glassy Si2N2O, reaction Si-O + HCl → Si-Cl + H-O of one molecule with one Si-O bond, breaking one 1.63 Å bond picked so that both TS and product lie low in energy, where the target Si bonds to 3 O and 1 N and the outgoing O has 2 bonds to Si meeting at 120° by r2SCAN+rVV10 (remark: a learned potential made the glass; the attacked bond doesn't fully break) -> computed Eg(Γ) at the transition state 4.12 eV, computed zone-center band gap of the reacted supercell 4.21 eV
amorphous Si36N22C28H54 (SiCN:H, [H] = 39 at.%), reaction Si-N + CH3OH → Si-OCH3 + H-N of one molecule with one Si-N bond, one representative 1.77 Å bond, attacked Si coordinated by 1 N and 3 C, leaving N by 3 Si at 113° and 119° to that bond by r2SCAN+rVV10 (remark: the glass is a bond-switching model) -> computed Eg(Γ) before the molecule arrives 3.94 eV, computed Γ-point electronic gap of the cell in the initial state (molecule in place, not yet reacted) 3.97 eV, computed Eg(Γ) at the transition state 3.88 eV, computed zone-center band gap of the reacted supercell 3.89 eV
a-C:H (36 at.% H, C96H54), reaction C=C + H2O → C(OH)-CH of one molecule with one C=C bond, at one 1.34 Å bond picked as typical, with the attacked C bonded to 1 H and 2 C, and the double bond's other C to 3 C at angles of 117° and 126° to the bond by PBE0-D3(BJ) on r2SCAN+rVV10 geometries (remark: the glass is a bond-switching model) -> computed Eg(Γ) before the molecule arrives 3.67 eV, computed Γ-point electronic gap of the cell in the initial state (molecule in place, not yet reacted) 3.81 eV, computed Eg(Γ) at the transition state 3.28 eV, computed zone-center band gap of the reacted supercell 3.71 eV
glassy HfSiO4, reaction Si-O + H2 → Si-H + H-O of one molecule with one Si-O bond, one typical bond, r = 1.61 Å, θ(Si–O–Si) = 136°, nearest neighbors of attacked Si: 4 O, of leaving O: 2 Si by PBE0-D3(BJ) on r2SCAN+rVV10 geometries (remark: a learned potential made the glass) -> computed Eg(Γ) before the molecule arrives 6.71 eV, computed Γ-point electronic gap of the cell in the initial state (molecule in place, not yet reacted) 6.71 eV
fluorosilicate glass (SiOF) with 7% F (modelled as Si36F8O68), reaction Si-O + HF → Si-F + H-O of one molecule with one Si-O bond, at one 1.62 Å bond picked for a low transition state, with the attacked Si bonded to 1 F and 3 O, and the leaving O to 2 Si at an angle of 122° to the bond by r2SCAN+rVV10 (remark: the glass is a bond-switching model; the attacked bond doesn't fully break) -> computed Eg(Γ) at the transition state 6.38 eV, computed zone-center band gap of the reacted supercell 6.36 eV
hydrogenated amorphous SiC with 42 atomic percent hydrogen (simulated as Si40C44H60), reaction Si-C + HF → Si-F + H-C of one molecule with one Si-C bond, at a representative 1.92 Å Si–C bond, with the attacked Si coordinated by 4 C, and the leaving C by 2 H and 2 Si at 103°, 109° and 120° to that bond by PBE0-D3(BJ) on r2SCAN+rVV10 geometries (remark: the glass is a bond-switching model; the highest of 2 saddles) -> computed Eg(Γ) at the transition state 3.56 eV
amorphous Zr2Al2O7, reaction Zr-O + HF → Zr-F + H-O of one molecule with one Zr-O bond, at one 2.28 Å bond picked as typical, with the attacked Zr bonded to 8 O, and the leaving O to 2 Al and 2 Zr at angles of 99°, 102° and 135° to the bond by PBE0-D3(BJ) on r2SCAN+rVV10 geometries (remark: a learned potential made the glass; the molecule falls apart with no barrier; the attacked bond doesn't fully break) -> computed zone-center band gap of the reacted supercell 5.80 eV
glassy Al2O3, reaction Al-O + H2S → Al-SH + H-O of one molecule with one Al-O bond, at one 1.88 Å bond selected for low transition-state and product energies, attacked Al coordinated by 5 O, leaving O by 3 Al, Al–O–Al angles of 94° and 131° to the breaking bond by r2SCAN+rVV10 (remark: a learned potential made the glass) -> computed Eg(Γ) before the molecule arrives 4.31 eV, computed Γ-point electronic gap of the cell in the initial state (molecule in place, not yet reacted) 4.37 eV